Computed values

DFT-r2SCAN gives Mg2Mn(CN2)3 (No. 193) a magnetic moment of 0.00 μB per atom.

r2SCAN+rVV10 with independent particles and HSE06's gap, at long wavelengths predicts that LiVS2 (lithium vanadium disulfide) (No. 12) has a long-wave birefringence by independent particles of 0.588 and a long-wave refractive index by independent particles of 2.95.